[HSE06 hybrid DFT] Cd1 Pb2 Se4 Sn1 in R3m, no. 160: a-axis lattice constant = 4.259 Å, cell parameter along the c axis = 41.54 Å, mass density = 7.341 g cm⁻³, average nearest-neighbour interatomic distance = 2.976 Å, shortest Sn nearest-neighbour distance = 3.001 Å, longest Sn–X distance (X = first-shell neighbor) = 3.013 Å
[r2SCAN meta-GGA] Ca1 Pb1 Sr2 Te4 in P2/m, no. 10, +1.5% uniaxial deformation along [001]: longest Pb–X distance (X = first-shell neighbor) = 3.295 Å, average lateral strain = -0.427 %
[HSE12] P1 Pd2 Si1 Sr1 in I4mm, no. 107: mean atomic volume = 18 Å3/atom
[HSE06 hybrid DFT] Au1 Pd3 in I4/mmm, no. 139: calculated Eg = 0.0 eV
[DFT (PBEsol)] Cs3 K1 Li4 O4 in P1, no. 1: electron band mass = 0.45 mₑ
[rev-vdW-DF2] Ca3SeC3 in P-6m2, -2.25% uniaxial strain along [0001]: mean atomic volume = 19 Å3/atom
[r2SCAN meta-GGA] La2 Ni1 Si3 in Pmm2, no. 25: mass density = 5.532 g cm⁻³, average nearest-neighbour interatomic distance = 2.592 Å, a-axis lattice constant = 4.090 Å, cell length b = 4.394 Å, cell parameter along the c axis = 7.028 Å, average La-site bond length (12 nearest neighbors) = 3.219 Å
[DFT (PBEsol)] Al5 Ga1 N6 in P31m, no. 157: polycrystalline shear wave velocity = 5.587 km/s, elastic Debye temperature θD = 840.8 K
[r2SCAN meta-GGA] Hf1 Ni6 Sn1 in P-6m2, no. 187: phonon-limited in-plane resistivity ρab at 300 K = 47.51 uOhm cm, phonon-induced electrical resistivity in the c direction at 300 K = 14.83 uOhm cm, electron-phonon coupling parameter = 0.203, electron MFP at 300 K = 7.896 nm
[PET-MAD-S 1.6 (machine-learned potential)] C2 Ti1 V2 in R-3m, no. 166: K0 = 193 GPa
[PET-OMat-S (machine-learned potential)] Cr1 Ir3 in Pm-3m, no. 221, +0.75% isotropic strain within the (110) plane: frequency of the lowest Γ-point optical mode (negative values denote imaginary frequencies) = 105.4 cm⁻¹
[DFT-LDA] Sc2CH2 in P-3m1, no. 164: ΔEf = -0.8 eV per atom